formula & symmetry & theory & result \\
\hline
EuNaPS₄ & No. 11 & DFT (r2SCAN) & formation energy -1.26 eV/atom \\
CaSnSe2F & P4/nmm & r2SCAN+rVV10 & colour CIELAB (L*) 47; colour CIELAB (a*) 8; colour CIELAB (b*) -19; colour CIELAB (C*) 20 \\
AuBi₂Y & No. 129 & r2SCAN+rVV10 & width of hyperbolic range 0.00 eV; mean interband ε2 from 800 to 2500 nm 40 \\
C₃₄H₂₈N₄ & No. 12 & r2SCAN+rVV10 & hole mass (along b) 9.3 m_e \\
PbBiVO5 & C2/m & r2SCAN shifted to the HSE06 gap & refractive index at 589 nm (at 45° from a) 2.31; refractive index at 589 nm (along b) 2.31; refractive index at 589 nm (at 23° from c) 2.40 \\
InNa₂NiO₄ & No. 10 & r2SCAN+U & net magnetic moment 0.12 μB/atom \\
CuLaPt₂Ti & No. 119 & DFT (r2SCAN) & absorption of a small sphere in water (400 to 700 nm) 15 μm²/μm³; absorption of a small sphere in water (700 to 1350 nm) 5.8 μm²/μm³ \\
KS₄SiY & No. 4 & DFT (r2SCAN) & hole mass (along b) 1.0 m_e; hole mass (at 35° from a) 2.6 m_e; hole mass (at 35° from the normal to the ab plane) 9.2 m_e \\
Br₅MgMnNa & No. 15 & hybrid DFT (HSE06) & theoretical band gap 4.70 eV \\
Mg8Zn2Sn & C2/m & DFT (r2SCAN) & nearest neighbours (Mg–Zn) 2.71 Å; nearest neighbours (Mg–Sn) 3.00 Å \\
As₂O₈Pb₃ & No. 166 & DFT (r2SCAN) & field gradient Vzz (As) -0.035 ×10²¹ V/m²; field gradient's asymmetry (As) 0.00; quadrupole coupling size (As) 0.265 MHz; highest NQR line (As) 0.133 MHz \\
AgC₂F₆O₆S₂ & No. 2 & r2SCAN+rVV10 shifted to the HSE06 gap & refractive index at 589 nm (at 44° from c) 1.59; refractive index at 589 nm (at 48° from c) 1.93; refractive index at 589 nm (at 6° from a) 2.90 \\
La₈RhRu₃ & No. 8 & DFT (r2SCAN) & electrons per atom (filled shells, Rh 4d) 8.3; band centre from the Fermi level (filled shells, Rh 4d) -2.85 eV \\
FeO₃Rb₃ & No. 12 & r2SCAN+U & distance to the next valence band of its spin 0.19 eV \\
CaGeMg₂ & No. 129 & DFT (r2SCAN) & electrons per atom (filled shells, Ge 4s) 1.7; band centre from the Fermi level (filled shells, Ge 4s) -8.65 eV; electrons per atom (filled shells, Ge 4p) 4.5; band centre from the Fermi level (filled shells, Ge 4p) -2.44 eV \\
F₈Sn₂TlV & No. 2 & r2SCAN+U & mean Bader basin volume (Tl) 30.2 Å³; mean Bader basin volume (Sn) 21.3 Å³; mean Bader basin volume (V) 8.0 Å³; mean Bader basin volume (F) 14.5 Å³ \\
BaPd6Au6 & Immm & DFT (r2SCAN) & states at Fermi level with spin-orbit coupling 0.49 per eV per atom \\
Co₂In₂La₇ & No. 65 & DFT (r2SCAN) & interband ε2 (0.5 eV) 60; interband ε2 (0.75 eV) 33; interband ε2 (1 eV) 30; interband ε2 (1.25 eV) 25; interband ε2 (1.5 eV) 23; interband ε2 (2 eV) 19 \\
AgCl₅Se & No. 15 & r2SCAN+rVV10 shifted to the HSE06 gap & refractive index at long wavelengths 2.20; electronic permittivity 4.86; refractive index at 589 nm 2.40; birefringence at long wavelengths 0.404; birefringence at 589 nm 0.648; onset of direct absorption at 1 per μm 2.77 eV \\
Ni₃Si₂Zn & No. 191 & DFT (r2SCAN) & unscreened plasma energy of free electrons 5.37 eV; least unscreened plasma energy over polarisations 3.30 eV; lowest plasmon 3.44 eV; width of clear window above plasmon 0.00 eV; plasmonic quality −ε1/ε2 at 633 nm 0.46; sunlight absorbed by an opaque piece 39 % \\
BiCsNa & No. 2 & r2SCAN+rVV10 & mean Bader basin volume (Cs) 46.3 Å³; mean Bader basin volume (Na) 11.5 Å³; mean Bader basin volume (Bi) 67.9 Å³ \\
InTi4N2S & P-6m2 & DFT (r2SCAN) & interband ε2 (3 eV) 12; interband ε2 (5 eV) 8.4 \\
Cr₃Mn₅Ti₄ & No. 38 & DFT (r2SCAN) & states at the Fermi level per eV per atom of its element (Ti 3d) 0.57; states at the Fermi level per eV per atom of its element (Cr 3d) 0.50; states at the Fermi level per eV per atom of its element (Mn 3d) 0.47 \\
O₁₉Ta₆Th₂ & No. 193 & DFT (r2SCAN) & field gradient Vzz (Th) 28.6 ×10²¹ V/m²; field gradient's asymmetry (Th) 0.00; quadrupole coupling size (Th) 2153 MHz; highest NQR line (Th) 646 MHz; field gradient Vzz (Ta) 31.1 ×10²¹ V/m²; field gradient's asymmetry (Ta) 0.46 \\